Q: What does DD-PBE0 give for interstitial O in amorphous In-Ga oxide (In:Ga = 1:5) (at a site where it rests at charge 0 as a peroxide ion, with O bonded to Ga at 1.97 Å, Ga at 2.01 Å, and O bonded to Ga at 1.92 Å, Ga at 2.02 Å, Fermi level at the conduction band minimum, against ½O2) (remark: a learned potential made the glass; not checked against measurements, and a related check on crystals missed; one site in one model; includes a lasting rearrangement of the glass)?
A: The formation energy in charge state -2 is -3.02 eV.

Task: estimate the DFT (r2SCAN) result for an O atom (bonded to 3 In; 3.38 Å from the defect) at interstitial H (charge -1; as a hydroxyl; nearest metals Zn at 2.5 Å, In at 2.7 Å, Zn at 2.7 Å, Zn at 2.8 Å and In at 3.1 Å) in amorphous indium gallium zinc oxide with an atomic ratio of In:Ga:Zn = 2:1:3 (remark: not checked against measurements; a learned potential made the glass; metals trap two of the electrons, and in HSE06 such forms are almost never as stable as charge +1; includes a lasting rearrangement of the glass; without the cell's charged background, about 0.2 eV higher per unit of positive charge; with the core hole its sign may differ).
Answer: initial-state oxygen 1s core-electron binding energy minus its mean value in the film without defects -0.63 eV and initial-state O 1s core-level shift (CLS) from the same atom's binding energy in the pristine structure -0.12 eV

Q: What does r²SCAN on HSE06 geometries give for Sr replacing Zr adjacent to Cl replacing O in monoclinic zirconium dioxide in P2₁/c (charge -2, spin 1/2, on the O site with 3 Zr at a mean 2.09 Å, about C1 symmetry, nucleus: O with 4 Zr at 2.13 to 2.23 Å, 2.15 Å from the atom with the most spin) (remark: in a test radical the isotropic part was over 25% off the all-electron value)?
A: The ¹⁷O isotropic hyperfine coupling constant is -2.68 MHz and the anisotropic ¹⁷O hyperfine coupling constant b (A∥ = a + 2b) is -2.86 MHz.

Task: estimate the hybrid DFT (HSE06) result for a missing As atom with added O near the Al₂O₃-on-Ga-terminated-GaAs(001) interface (d = 1.7 Å into GaAs, measured from interface 1 (Al₂O₃ on the upper, cation-terminated (001) face of GaAs)) (remark: one site in one model; this method missed its lab check).
Answer: isotropic part of the 69Ga hyperfine tensor at the atom with the largest spin, charge state 0 3148.2 MHz

Q: What does HSE06-D3(BJ)//r²SCAN+rVV10 give for the ligand transfer Cl* + H(Me2amd) → Me2amd* + HCl (Me2amd = N,N'-dimethylacetamidinate), which hands Me2amd to a top Ga atom (originally bonded to 3 N and 2 Cl) on 3/4-ML Cl-covered GaN(0001) (ML = one Cl per top Ga) (A = 1.05 nm² per surface cell) (remark: r2SCAN+rVV10 missed its lab check on barriers; a higher saddle may lie on the way; a lower path may exist; includes a rearrangement after desorption; the polar slab has an unscreened field; the saddle may be that of another motion)?
A: The maximum energy climb along the path through desorption, from any state to a later one is 1.55 eV.

Task: estimate the transition-state theory on r²SCAN+rVV10 result for the etch step (*Ge)2(*GeBr)GeBr + H2O(g) → (*Ge)2(*GeBr)Ge(OH) + HBr(g) (H2O replacing Br) on (100) germanium with a 2×1 dimer reconstruction and every dimer atom singly Br-terminated (1.28 nm² slab model) (remark: this method missed its lab check on barriers).
Answer: log10(r/s⁻¹) for barrier crossing per vacant site from the gas at 1 Torr and 25 °C -7.5, log10(r/s⁻¹) for barrier crossing per vacant site from the gas at 1 Torr and 250 °C -3.5, log10(r/s⁻¹) for barrier crossing per vacant site from the gas at 1 Torr and 600 °C -1.2, log10 k (k in s⁻¹, reaction from the adsorbed state, 25 °C) -5.1, log10 k (k in s⁻¹, reaction from the adsorbed state, 250 °C) 2.3 and log10 k (k in s⁻¹, reaction from the adsorbed state, 600 °C) 6.1

Task: estimate the PBE0-D3(BJ)/SMD//B3LYP-D4 result for the aqueous oxidation of the Si-H bond of Si(SiH3)3-H (a cluster model of silicon) by H2O2 (1 further explicit water, etchant at 1 mol/L, an alternative to the lowest path found, one-step oxidation) (remark: this method missed its lab check; a closed shell was kept, though an open one is lower).
Answer: activation free energy at 25 °C (largest rise from the reactants or any earlier minimum) 142.6 kJ/mol

Q: What does BEEF-vdW on rev-vdW-DF2 geometries give for an ordered monolayer of the thiol C6H5F9S (R-SH → RS* + H*, R = 1H,1H,2H,2H-perfluorohexyl, H* on a surface anion) on clean (001) surface of monoclinic HfO₂ (Γ = 2.53 molecules nm⁻², 2/cell) (remark: not checked against measurements; the surface may rebuild to a lower form)?
A: The monolayer formation energy per molecule from the uncoated substrate and the vapor (negative values favorable) is -1.62 eV.

Task: estimate the r²SCAN+rVV10 result for the reaction Ge2H5* → GeH2* + GeH3* (decomposition of an adsorbed fragment; the group's GeH3 moves to a surface Si atom that is three or more bonds from its site, and its Ge atom bonds to a surface Ge atom that is two bonds from its site) at the two atoms of one dimer (Si-Ge2H5 and Si-H) on otherwise clean pseudomorphic Si₀.₅Ge₀.₅(001)-2×1 on Si (−2.0% in-plane strain) (lateral cell area of 2.36 nm²) (remark: a bare dimer is flat rather than buckled in some state; one random arrangement of the alloy; other bonds change too; the surface rearranged as it relaxed).
Answer: ZPE correction to the activation barrier, measured from the start of the path -0.07 eV

Q: What does DFT (r2SCAN) give for an O atom (bonded to 4 In at 2.12 to 2.37 Å) in amorphous In2O3 (defect-free, quenched sample 7) (remark: such values missed their lab check; a learned potential made the glass)?
A: The C_Q(¹⁷O) is -1.87 MHz and the quadrupolar asymmetry is 0.27.

Task: estimate the binary-encounter-Bethe (BEB) theory on G0W0 levels//ωB97X-D3(BJ) result for gaseous MoCp2(OH)2 (name: bis(cyclopentadienyl)dihydroxomolybdenum) (remark: not checked against measurements).
Answer: maximum total electron-impact ionization cross section 35.4 Å² and E(σ_max) for electron-impact ionization 74 eV

Q: What does LAK on r²SCAN geometries give for an O atom (bonded to 1 Ga and 3 Zn; 2.87 Å from the defect) at interstitial H (charge +1; as a hydroxyl; nearest metals Zn at 2.5 Å, Zn at 2.5 Å, Zn at 2.5 Å, Zn at 2.8 Å and Zn at 2.8 Å) in amorphous Ga-Zn mixed oxide with a molar Ga-to-Zn ratio of 1:2 (remark: such values missed their lab check; a learned potential made the glass)?
A: The C_Q(¹⁷O) is 2.32 MHz.

Task: estimate the DFT (r2SCAN) result for an O atom (of a hydroxyl; neighbours Zn at 1.91 Å (which has 4 O), Zn at 1.99 Å (4 O), Ga at 2.35 Å (5 O); H at 0.993 Å; 0.99 Å from the defect) at interstitial H (charge +1; as a hydroxyl; nearest metals Zn at 2.2 Å, Zn at 2.5 Å, Ga at 2.7 Å, Zn at 2.7 Å and Ga at 2.8 Å) in amorphous Ga-Zn mixed oxide with a molar Ga-to-Zn ratio of 1:1 (remark: not checked against measurements; a learned potential made the glass; includes a lasting rearrangement of the glass; without the cell's charged background, about 0.2 eV higher per unit of positive charge; with the core hole its sign may differ).
Answer: initial-state oxygen 1s core-electron binding energy minus its mean value in the film without defects 0.56 eV and initial-state O 1s core-level shift (CLS) from the same atom's binding energy in the pristine structure 0.85 eV

Task: estimate the LAK on r²SCAN geometries result for an O atom (bonded to 3 Ga; 2.80 Å from the defect) at an O vacancy holding one H (charge -1; as H on metal; the missing O was bonded to 3 Ga; nearest metals Ga at 1.7 Å, Ga at 1.7 Å, Ga at 2.0 Å, Ga at 3.3 Å and Ga at 3.3 Å) in Ga₂O₃ (amorphous) (remark: such values missed their lab check; a learned potential made the glass; metals trap two of the electrons).
Answer: C_Q(¹⁷O) 3.39 MHz

Q: What does HISS give for the H interstitial adjacent to C replacing O in ordered Hf₀.₅Zr₀.₅O₂ in Pc (O site, CN = 2 Hf + 1 Zr, ⟨d⟩ = 2.11 Å, M = 1 μB (q = 0) and 0 μB (q = -1), metastable geometry for q = -1) (remark: one charge is never the lowest (negative U); the host also self-traps holes; such barriers missed their lab check, and real ones can be far lower)?
A: The Marcus barrier for valence-band hole capture by the -1 charge state is 1.05 eV.

Q: What does DFT (LDA) give for o-Hf₀.₅Zr₀.₅O₂ (Pbcn) (+2% biaxial strain relative to the polar phase's (011) plane, lowest-energy orientation for this phase, one Hf₁₆Zr₁₆O₆₄ SQS cell) (remark: not checked against measurements)?
A: The energy referenced to the polar Pca21 film is 159.6 meV per formula unit.